Simulation summary

one-shot HSE06 on r2SCAN+rVV10 orbitals and geometries predicts that an isolated HfO2(111) slab of 5 cation planes built from the cubic P-43m phase (no adsorbates, symmetry imposed) (remark: not checked against measurements; keeps its phase only while its symmetry is held; the k-mesh can miss a band edge) has an electron affinity (from the bulk band edge, face with the higher vacuum level) of 2.34 eV and an electron affinity (from the bulk band edge, face with the lower vacuum level) of 2.29 eV.
one-shot HSE06 on r2SCAN+rVV10 orbitals and geometries predicts that a vacuum-separated ZrO2 (001) slab containing 2 cation planes and constructed from the tetragonal structure (space group P42/nmc) (indices referred to a 3.6 × 3.6 × 5.2 Å cell, in-plane lattice parameters optimized, as-cut areas used, clean surfaces) (remark: not checked against measurements; the k-mesh can miss a band edge) has an electron affinity (from the bulk band edge, mean of both faces) of 2.83 eV.
one-shot HSE06 on r2SCAN+rVV10 orbitals and geometries predicts that a free-standing (-111) slab of monoclinic (P21/c) Hf0.5Zr0.5O2 with 4 cation layers (alternating Hf/Zr atomic layers, clean surfaces) (remark: not checked against measurements; the k-mesh can miss a band edge) has an electron affinity (from the bulk band edge, mean of both faces) of 2.50 eV.
r2SCAN+rVV10 gives a free-standing (112)-oriented anatase TiO2 film (I41/amd, 6 cation layers thick) (1 O replaced by NH on each surface per 29 Å² cell) (remark: not checked against measurements; sensitive to the arrangement of H; the k-mesh can miss a band edge) an electron affinity (from the bulk band edge, mean of both faces) of 4.64 eV.